- orthorhombic Ga₂Au₃B [#25]: DFT (LDA) near-Fermi-level density of states (DOS, window half-width ≈ 0.2 eV) 0.309 states/eV per atom
- hexagonal Al₂SrAs₂ [#194]: PET-OMAD-S (machine-learned potential) volume 24 Å^3/atom